Simulation summary

| crystal | system | method | remark | q_Bader(ads) [e] | ΔΦ (after minus before adsorption) [eV] | largest harmonic frequency of the adsorbed species [cm-1] |
|---|---|---|---|---|---|---|
| Si adatom on Mo(110) precovered with 12.5 C atoms per nm² | periodic surface cell of 1.12 square nanometres | rev-vdW-DF2 | the surface itself rearranges; the layer rearranges into a lower form than its reference; the layer has a lower arrangement that the search missed; may include a further rebuilding of the surface | -0.42 | 0.29 | 365 |